| compound | symmetry | system | theory | remark | result |
|---|---|---|---|---|---|
| Cr | Im-3m | - | LDA | - | electronic density of states near the Fermi level (within about 0.2 eV) 0.730 states/eV per atom; average band velocity magnitude at E_F 5.250 10⁵ m/s |
| PdSc3Ge3(100) | C2/m | 9.5 Å thick film | PBEsol | - | electronic density of states near the Fermi level (within about 0.2 eV) 0.675 states/eV per atom |
| SnVTi(001) | I4/mmm | 14.3 Å thick film | r2SCAN | - | electronic density of states near the Fermi level (within about 0.2 eV) 0.626 states/eV per atom |
| Zr3W3N4 | C2 | (100) surface, 11.8 Å film | PBEsol | - | electronic density of states near the Fermi level (within about 0.2 eV) 0.493 states/eV per atom |
| Mo2Nb2Zr(001) | Cmcm | 7.0 Å thick film | BEEF-vdW | - | electronic density of states near the Fermi level (within about 0.2 eV) 1.239 states/eV per atom |
| RhAl6Ge2 | P-62m | (10-10) surface, 17.5 Å film | PBEsol | - | electronic density of states near the Fermi level (within about 0.2 eV) 0.296 states/eV per atom |
| Pt3PdNi4 | P4mm | - | HSE06 | doubtful: the cells may be in different spin or electronic states, so their differences needn't come from the stated change | electronic density of states near the Fermi level (within about 0.2 eV) 0.418 states/eV per atom; degree of spin polarisation around E_F -41.68 %; maximum atom-resolved spin moment 1.268 μB |
| IrBa(11-20) | R-3m | 6.5 Å thick film | r2SCAN | - | electronic density of states near the Fermi level (within about 0.2 eV) 0.585 states/eV per atom; degree of spin polarisation around E_F 33.59 %; maximum atom-resolved spin moment 0.280 μB |
| AlZn2Ba(11-20) | R-3m | 4.4 Å thick film | PBEsol | - | electronic density of states near the Fermi level (within about 0.2 eV) 0.615 states/eV per atom |
| InTi4(010) | Immm | 7.8 Å thick film | HSE06 | - | electronic density of states near the Fermi level (within about 0.2 eV) 1.096 states/eV per atom |
| NbWMo2 | Immm | (100) surface, 6.3 Å film | optB88-vdW | - | electronic density of states near the Fermi level (within about 0.2 eV) 1.053 states/eV per atom |
| HfTa2N | P4/nmm | - | SOGGA | - | electronic density of states near the Fermi level (within about 0.2 eV) 0.659 states/eV per atom |
| Au4SrBa(100) | Immm | 9.5 Å thick film | r2SCAN | doubtful | electronic density of states near the Fermi level (within about 0.2 eV) 0.298 states/eV per atom |
| BaCuSi | P-6m2 | (11-20) surface, 10.3 Å film | r²SCAN+SOC | - | electronic density of states near the Fermi level (within about 0.2 eV) 0.724 states/eV per atom |
| Bi2Zn2Ba(100) | I4/mmm | 10.0 Å thick film | SOGGA | - | electronic density of states near the Fermi level (within about 0.2 eV) 0.230 states/eV per atom |
| Ti2Ni3Cu | P-3m1 | (11-20) surface, 4.1 Å film | TASK | - | electronic density of states near the Fermi level (within about 0.2 eV) 0.772 states/eV per atom |